Simulation summary

wurtzite aluminum nitride (No. 186), H in an interstitial position neighboring Li incorporated on the Al sublattice, charge +1, spin 1, about Cs symmetry, nucleus: Al with 4 N at 1.86 to 1.94 Å and 1 Li at 2.54 Å, 1.94 Å from the atom with the most spin, mean of 2 alike / r²SCAN on HSE06 geometries (remark: the ground state is unsure; the isotropic part lacks core polarization) / isotropic hyperfine parameter a for ²⁷Al: -12.2 MHz / ²⁷Al anisotropic hyperfine constant b (A∥ = a + 2b): 0.76 MHz